At the rev-vdW-DF2 level, the band of the antisymmetric Si-O stretch of O bonded to two Si (mixed with the Si-O stretch of OH bonded to Si; the lower in wavenumber of 2 such; one mode per cell) at the reacting site after the step O-H* + O-SiMe2(NMe2)* → (O)2SiMe2* + HNMe2 (earlier: SiMe2(NMe2)2 binds at O-H and loses NMe2 as HNMe2) on amorphous SiO2 with 4.1 OH/nm² (simulation cell of 1.5 nm²) (remark: not checked against measurements; one small patch, and a learned potential made the glass; the product may have lower forms) shows an infrared intensity (per cell, field normal to the surface) of 4.6 km/mol.